SrCa3P2 [R-3m] | HISS (remark: doubtful: it includes the strain energy of another functional's geometry) | E_mix (ref. Sr₂P and Ca₂P, both R-3m): 1.579 meV/atom